Calculated properties

## diamond-cubic germanium, Cu_Ge defect, charge state -3
PBEsol results
remark: from a small supercell, whose images affect the defect strongly; the host's gap nearly or wholly closes in this functional; sensitive to a small gap between the defect's levels
radial force constant k_r between Cu and each of its 4 nearest Ge neighbours: 7.0 eV/Å²